We ran PBEsol on the (11-20) Hf4BiAsP2 surface (P-6m2) (3.7 Å slab) and found that its γ_surf is 1.3 J m⁻². When the (10-11) intermetallic Ni2CuSn4 surface (R-3m) (7.1 Å slab) is calculated with LDA, the electron work function is 4.4 eV. We ran HISS on the (100) intermetallic CaIn2Ga2 surface (I4/mmm) (9.1 Å slab) and found that its theoretical band gap E_g is 0.0 eV. We ran r2SCAN on NiPd3Si4 (I4mm) and found that its ΔH_f is -0.4 eV atom⁻¹.